First-principles data

a-InGaZnO4 obtained at a quenching rate of 3 K ps⁻¹, In atom (bonded to 6 O; 3.79 Å from the defect) at an O vacancy (charge 0; the missing O was bonded to 2 Ga and 1 Zn; nearest metals Zn at 1.4 Å, Ga at 1.6 Å, Ga at 2.6 Å, Ga at 3.2 Å and Zn at 3.5 Å) by HSE06 on r2SCAN geometries (remark: such values missed their lab check, which had only other elements; a learned potential made the glass) -> quadrupole coupling C_Q of ¹¹⁵In 176 MHz